First-principles data

Task: estimate the ensemble Monte Carlo (on r2SCAN's valleys corrected by HSE06) result for Al2BiAs [I-42d].
Answer: fall of the electrons' velocity between the field of its maximum and twice that field 6 %, maximum drift velocity of electrons 1.00 10⁷ cm/s, field at which electrons reach 90% of their maximum velocity 26 kV/cm, electron mobility along the field by Monte Carlo 4600 cm²/(V s), mean energy of electrons at 100 kV/cm 0.354 eV and mean velocity of electrons over their first 50 nm at 100 kV/cm 1.69 10⁷ cm/s

Task: estimate the ensemble Monte Carlo (on r2SCAN's valleys corrected by HSE06) result for CdKAs [P4/nmm].
Answer: fall of the electrons' velocity between the field of its maximum and twice that field 26 %, maximum drift velocity of electrons 1.35 10⁷ cm/s, field at which electrons reach 90% of their maximum velocity 14 kV/cm, electron mobility along the field by Monte Carlo 910 cm²/(V s), field at the electrons' peak velocity 19 kV/cm and mean velocity of electrons over their first 50 nm at 100 kV/cm 3.65 10⁷ cm/s

Q: What does ensemble Monte Carlo (on r2SCAN's valleys corrected by HSE06) give for Al2MgS4 [R-3m]?
A: The fall of the electrons' velocity between the field of its maximum and twice that field is 14 %, the maximum drift velocity of electrons is 1.452 10⁷ cm/s, the field at which electrons reach 90% of their maximum velocity is 370 kV/cm, the electron mobility along the field by Monte Carlo is 80 cm²/(V s), the mean energy of electrons at 100 kV/cm is 0.047 eV and the mean velocity of electrons over their first 50 nm at 100 kV/cm is 0.59 10⁷ cm/s.

Task: estimate the ensemble Monte Carlo (on r2SCAN's valleys corrected by HSE06) result for ordered Mg0.75Hg0.25Te [P-43m].
Answer: fall of the electrons' velocity between the field of its maximum and twice that field 18 %, maximum drift velocity of electrons 1.19 10⁷ cm/s, field at which electrons reach 90% of their maximum velocity 33 kV/cm, electron mobility along the field by Monte Carlo 420 cm²/(V s), mean energy of electrons at 100 kV/cm 0.470 eV and mean velocity of electrons over their first 50 nm at 100 kV/cm 1.85 10⁷ cm/s

Task: estimate the ensemble Monte Carlo (on r2SCAN's valleys corrected by HSE06) result for InZnAgSe3 [Cm].
Answer: fall of the electrons' velocity between the field of its maximum and twice that field 30 %, maximum drift velocity of electrons 1.90 10⁷ cm/s, field at which electrons reach 90% of their maximum velocity 12 kV/cm, electron mobility along the field by Monte Carlo 1700 cm²/(V s), field at the electrons' peak velocity 16 kV/cm and mean velocity of electrons over their first 50 nm at 100 kV/cm 4.29 10⁷ cm/s

Q: What does ensemble Monte Carlo (on r2SCAN's valleys corrected by HSE06) give for Cu2CdSiS4 [Pmn21]?
A: The fall of the electrons' velocity between the field of its maximum and twice that field is 27 %, the maximum drift velocity of electrons is 1.63 10⁷ cm/s, the field at which electrons reach 90% of their maximum velocity is 39 kV/cm, the electron mobility along the field by Monte Carlo is 530 cm²/(V s), the field at the electrons' peak velocity is 53 kV/cm and the mean energy of electrons at 100 kV/cm is 0.552 eV.

Q: What does ensemble Monte Carlo (on r2SCAN's valleys corrected by HSE06) give for Ag2CdSiTe2Se2 [C2]?
A: The fall of the electrons' velocity between the field of its maximum and twice that field is 27 %, the maximum drift velocity of electrons is 1.39 10⁷ cm/s, the field at which electrons reach 90% of their maximum velocity is 12 kV/cm, the electron mobility along the field by Monte Carlo is 1200 cm²/(V s), the field at the electrons' peak velocity is 16 kV/cm and the mean energy of electrons at 20 kV/cm is 0.288 eV.

Task: estimate the ensemble Monte Carlo (on r2SCAN's valleys corrected by HSE06) result for In2AsP [P-4m2].
Answer: fall of the electrons' velocity between the field of its maximum and twice that field 31 %, maximum drift velocity of electrons 2.86 10⁷ cm/s, field at which electrons reach 90% of their maximum velocity 4.2 kV/cm, electron mobility along the field by Monte Carlo 9900 cm²/(V s), field at the electrons' peak velocity 6.1 kV/cm and mean velocity of electrons over their first 50 nm at 100 kV/cm 6.09 10⁷ cm/s

Q: What does ensemble Monte Carlo (on r2SCAN's valleys corrected by HSE06) give for ε-GaSe?
A: The fall of the electrons' velocity between the field of its maximum and twice that field is 11 %, the maximum drift velocity of electrons is 0.61 10⁷ cm/s, the field at which electrons reach 90% of their maximum velocity is 66 kV/cm, the electron mobility along the field by Monte Carlo is 370 cm²/(V s), the mean energy of electrons at 20 kV/cm is 0.110 eV and the mean velocity of electrons over their first 50 nm at 20 kV/cm is 0.33 10⁷ cm/s.

Task: estimate the ensemble Monte Carlo (on r2SCAN's valleys corrected by HSE06) result for ZrCa2O4 [Pbam].
Answer: fall of the electrons' velocity between the field of its maximum and twice that field 21 %, maximum drift velocity of electrons 1.37 10⁷ cm/s, field at which electrons reach 90% of their maximum velocity 1200 kV/cm, electron mobility along the field by Monte Carlo 45 cm²/(V s), field at the electrons' peak velocity 2000 kV/cm and mean energy of electrons at 300 kV/cm 0.053 eV

Q: What does ensemble Monte Carlo (on r2SCAN's valleys corrected by HSE06) give for Al2GeS [I-42d]?
A: The fall of the electrons' velocity between the field of its maximum and twice that field is 15 %, the maximum drift velocity of electrons is 1.26 10⁷ cm/s, the field at which electrons reach 90% of their maximum velocity is 55 kV/cm, the electron mobility along the field by Monte Carlo is 480 cm²/(V s), the mean energy of electrons at 100 kV/cm is 0.200 eV and the mean velocity of electrons over their first 50 nm at 100 kV/cm is 1.38 10⁷ cm/s.

Q: What does ensemble Monte Carlo (on r2SCAN's valleys corrected by HSE06) give for AlCdCuS3 [Cm]?
A: The fall of the electrons' velocity between the field of its maximum and twice that field is 27 %, the maximum drift velocity of electrons is 1.75 10⁷ cm/s, the field at which electrons reach 90% of their maximum velocity is 49 kV/cm, the electron mobility along the field by Monte Carlo is 500 cm²/(V s), the field at the electrons' peak velocity is 68 kV/cm and the mean energy of electrons at 100 kV/cm is 0.500 eV.

Task: estimate the ensemble Monte Carlo (on r2SCAN's valleys corrected by HSE06) result for pseudocubic In2CdSe4.
Answer: fall of the electrons' velocity between the field of its maximum and twice that field 27 %, maximum drift velocity of electrons 1.45 10⁷ cm/s, field at which electrons reach 90% of their maximum velocity 24 kV/cm, electron mobility along the field by Monte Carlo 570 cm²/(V s), field at the electrons' peak velocity 31 kV/cm and mean energy of electrons at 100 kV/cm 0.875 eV

Task: estimate the ensemble Monte Carlo (on r2SCAN's valleys corrected by HSE06) result for AlCu2BS4 [I-4].
Answer: fall of the electrons' velocity between the field of its maximum and twice that field 20 %, maximum drift velocity of electrons 1.31 10⁷ cm/s, field at which electrons reach 90% of their maximum velocity 51 kV/cm, electron mobility along the field by Monte Carlo 500 cm²/(V s), field at the electrons' peak velocity 79 kV/cm and mean energy of electrons at 100 kV/cm 0.187 eV

Q: What does ensemble Monte Carlo (on r2SCAN's valleys corrected by HSE06) give for Ag2GeSeS2 [Cmc21]?
A: The fall of the electrons' velocity between the field of its maximum and twice that field is 28 %, the maximum drift velocity of electrons is 1.54 10⁷ cm/s, the field at which electrons reach 90% of their maximum velocity is 19 kV/cm, the electron mobility along the field by Monte Carlo is 1000 cm²/(V s), the field at the electrons' peak velocity is 28 kV/cm and the mean energy of electrons at 100 kV/cm is 0.562 eV.

Q: What does ensemble Monte Carlo (on r2SCAN's valleys corrected by HSE06) give for Ga2Mg3Se6 [R3]?
A: The fall of the electrons' velocity between the field of its maximum and twice that field is 19 %, the maximum drift velocity of electrons is 1.26 10⁷ cm/s, the field at which electrons reach 90% of their maximum velocity is 59 kV/cm, the electron mobility along the field by Monte Carlo is 330 cm²/(V s), the mean energy of electrons at 100 kV/cm is 0.191 eV and the mean velocity of electrons over their first 50 nm at 100 kV/cm is 1.38 10⁷ cm/s.

Task: estimate the ensemble Monte Carlo (on r2SCAN's valleys corrected by HSE06) result for Cu3VSe4 [P-43m].
Answer: fall of the electrons' velocity between the field of its maximum and twice that field 6 %, maximum drift velocity of electrons 0.18 10⁷ cm/s, field at which electrons reach 90% of their maximum velocity 140 kV/cm, electron mobility along the field by Monte Carlo 22 cm²/(V s), mean energy of electrons at 100 kV/cm 0.062 eV and mean velocity of electrons over their first 50 nm at 100 kV/cm 0.14 10⁷ cm/s

Task: estimate the ensemble Monte Carlo (on r2SCAN's valleys corrected by HSE06) result for BaYCuSe3 [Cmcm].
Answer: fall of the electrons' velocity between the field of its maximum and twice that field 29 %, maximum drift velocity of electrons 0.93 10⁷ cm/s, field at which electrons reach 90% of their maximum velocity 96 kV/cm, electron mobility along the field by Monte Carlo 84 cm²/(V s), field at the electrons' peak velocity 120 kV/cm and mean energy of electrons at 100 kV/cm 0.238 eV

Q: What does ensemble Monte Carlo (on r2SCAN's valleys corrected by HSE06) give for defect chalcopyrite Ga2HgS4?
A: The fall of the electrons' velocity between the field of its maximum and twice that field is 23 %, the maximum drift velocity of electrons is 1.618 10⁷ cm/s, the field at which electrons reach 90% of their maximum velocity is 59 kV/cm, the electron mobility along the field by Monte Carlo is 290 cm²/(V s), the field at the electrons' peak velocity is 79 kV/cm and the mean energy of electrons at 100 kV/cm is 0.462 eV.

Task: estimate the ensemble Monte Carlo (on r2SCAN's valleys corrected by HSE06) result for ZnBeSi2As4 [I-4].
Answer: fall of the electrons' velocity between the field of its maximum and twice that field 11 %, maximum drift velocity of electrons 1.044 10⁷ cm/s, field at which electrons reach 90% of their maximum velocity 51 kV/cm, electron mobility along the field by Monte Carlo 460 cm²/(V s), mean energy of electrons at 100 kV/cm 0.161 eV and mean velocity of electrons over their first 50 nm at 100 kV/cm 1.18 10⁷ cm/s

Task: estimate the ensemble Monte Carlo (on r2SCAN's valleys corrected by HSE06) result for monoclinic Ga2S3 [Cc].
Answer: fall of the electrons' velocity between the field of its maximum and twice that field 36 %, maximum drift velocity of electrons 1.39 10⁷ cm/s, field at which electrons reach 90% of their maximum velocity 60 kV/cm, electron mobility along the field by Monte Carlo 270 cm²/(V s), field at the electrons' peak velocity 81 kV/cm and mean energy of electrons at 100 kV/cm 0.238 eV

Task: estimate the ensemble Monte Carlo (on r2SCAN's valleys corrected by HSE06) result for Hg2CaSe2S [Cmc2_1].
Answer: fall of the electrons' velocity between the field of its maximum and twice that field 31 %, maximum drift velocity of electrons 1.38 10⁷ cm/s, field at which electrons reach 90% of their maximum velocity 41 kV/cm, electron mobility along the field by Monte Carlo 320 cm²/(V s), field at the electrons' peak velocity 53 kV/cm and mean energy of electrons at 100 kV/cm 0.980 eV

Q: What does ensemble Monte Carlo (on r2SCAN's valleys corrected by HSE06) give for AlGaS3 [Cc]?
A: The fall of the electrons' velocity between the field of its maximum and twice that field is 16 %, the maximum drift velocity of electrons is 0.70 10⁷ cm/s, the field at which electrons reach 90% of their maximum velocity is 60 kV/cm, the electron mobility along the field by Monte Carlo is 160 cm²/(V s), the mean energy of electrons at 100 kV/cm is 0.110 eV and the mean velocity of electrons over their first 50 nm at 100 kV/cm is 0.712 10⁷ cm/s.

Q: What does ensemble Monte Carlo (on r2SCAN's valleys corrected by HSE06) give for stannite Cu2ZnGeS4 [I-42m]?
A: The fall of the electrons' velocity between the field of its maximum and twice that field is 13 %, the maximum drift velocity of electrons is 1.16 10⁷ cm/s, the field at which electrons reach 90% of their maximum velocity is 20 kV/cm, the electron mobility along the field by Monte Carlo is 840 cm²/(V s), the mean energy of electrons at 100 kV/cm is 0.255 eV and the mean velocity of electrons over their first 50 nm at 100 kV/cm is 1.39 10⁷ cm/s.

Q: What does ensemble Monte Carlo (on r2SCAN's valleys corrected by HSE06) give for Cu2ZnSiTeSe3 [Cm]?
A: The fall of the electrons' velocity between the field of its maximum and twice that field is 14 %, the maximum drift velocity of electrons is 1.26 10⁷ cm/s, the field at which electrons reach 90% of their maximum velocity is 13 kV/cm, the electron mobility along the field by Monte Carlo is 1400 cm²/(V s), the mean energy of electrons at 100 kV/cm is 0.510 eV and the mean velocity of electrons over their first 50 nm at 100 kV/cm is 2.55 10⁷ cm/s.

Q: What does ensemble Monte Carlo (on r2SCAN's valleys corrected by HSE06) give for CuPt-ordered GaAlAs2 [R3m]?
A: The fall of the electrons' velocity between the field of its maximum and twice that field is 28 %, the maximum drift velocity of electrons is 1.80 10⁷ cm/s, the field at which electrons reach 90% of their maximum velocity is 5.1 kV/cm, the electron mobility along the field by Monte Carlo is 5100 cm²/(V s), the field at the electrons' peak velocity is 7.5 kV/cm and the mean energy of electrons at 100 kV/cm is 0.542 eV.

Q: What does ensemble Monte Carlo (on r2SCAN's valleys corrected by HSE06) give for defect chalcopyrite Ga2ZnTe4?
A: The fall of the electrons' velocity between the field of its maximum and twice that field is 14 %, the maximum drift velocity of electrons is 0.52 10⁷ cm/s, the field at which electrons reach 90% of their maximum velocity is 43 kV/cm, the electron mobility along the field by Monte Carlo is 180 cm²/(V s), the mean energy of electrons at 20 kV/cm is 0.063 eV and the mean velocity of electrons over their first 50 nm at 20 kV/cm is 0.28 10⁷ cm/s.

Task: estimate the ensemble Monte Carlo (on r2SCAN's valleys corrected by HSE06) result for cristobalite-like GeSe2 [I-42d].
Answer: fall of the electrons' velocity between the field of its maximum and twice that field 19 %, maximum drift velocity of electrons 0.52 10⁷ cm/s, field at which electrons reach 90% of their maximum velocity 130 kV/cm, electron mobility along the field by Monte Carlo 54 cm²/(V s), mean energy of electrons at 20 kV/cm 0.042 eV and mean velocity of electrons over their first 50 nm at 20 kV/cm 0.10 10⁷ cm/s

Q: What does ensemble Monte Carlo (on r2SCAN's valleys corrected by HSE06) give for MgCu2SiSeS3 [Cm]?
A: The fall of the electrons' velocity between the field of its maximum and twice that field is 27 %, the maximum drift velocity of electrons is 1.46 10⁷ cm/s, the field at which electrons reach 90% of their maximum velocity is 40 kV/cm, the electron mobility along the field by Monte Carlo is 570 cm²/(V s), the field at the electrons' peak velocity is 59 kV/cm and the mean energy of electrons at 100 kV/cm is 0.305 eV.

Q: What does ensemble Monte Carlo (on r2SCAN's valleys corrected by HSE06) give for ZnAlAsSe [R3m]?
A: The fall of the electrons' velocity between the field of its maximum and twice that field is 23 %, the maximum drift velocity of electrons is 1.51 10⁷ cm/s, the field at which electrons reach 90% of their maximum velocity is 16 kV/cm, the electron mobility along the field by Monte Carlo is 1300 cm²/(V s), the field at the electrons' peak velocity is 22 kV/cm and the mean energy of electrons at 100 kV/cm is 0.442 eV.

Task: estimate the ensemble Monte Carlo (on r2SCAN's valleys corrected by HSE06) result for chalcopyrite BeSiAs2 [I-42d].
Answer: fall of the electrons' velocity between the field of its maximum and twice that field 6 %, maximum drift velocity of electrons 1.14 10⁷ cm/s, field at which electrons reach 90% of their maximum velocity 44 kV/cm, electron mobility along the field by Monte Carlo 740 cm²/(V s), mean energy of electrons at 100 kV/cm 0.168 eV and mean velocity of electrons over their first 50 nm at 100 kV/cm 1.28 10⁷ cm/s

Task: estimate the ensemble Monte Carlo (on r2SCAN's valleys corrected by HSE06) result for chalcopyrite ZnSiAs2.
Answer: fall of the electrons' velocity between the field of its maximum and twice that field 7 %, maximum drift velocity of electrons 0.78 10⁷ cm/s, field at which electrons reach 90% of their maximum velocity 51 kV/cm, electron mobility along the field by Monte Carlo 290 cm²/(V s), mean energy of electrons at 100 kV/cm 0.232 eV and mean velocity of electrons over their first 50 nm at 100 kV/cm 0.93 10⁷ cm/s